Calculated properties

Crystal  Space group  Method  Mean atomic volume [A^3/atom]
HPtRh3  Pm-3m, cubic  r²SCAN  11.8
MnNiSi2  P21, monoclinic  r2SCAN+rVV10  11.2